First-principles data

LiSrP (P63/mmc) was studied in r²SCAN, where its static ε_r equals 20.